{"compound": "SiH₂I₂(ads) → SiH₂I(ads) + I(ads) on MoSi₂(112) (tetragonal, Si termination, Br precoverage 6.5 nm⁻²)", "system": "in-plane cell area 1.24 nm²", "method": "rev-vdW-DF2", "remark": "the layer has a lower arrangement that the search missed; the barrier may be too high, as the path starts above the reactants' lowest state; the surface itself rearranges; the layer rearranges into a higher form than its reference, and a lower one may exist", "I-Si distance in the transition state (breaking bond) [Å]": 3.05, "magnitude of the transition state's imaginary frequency (rigid slab) [cm-1]": 26, "net Bader charge on the adsorbate in the transition state [e]": -0.24, "zero-point correction to the forward barrier [eV]": -0.04}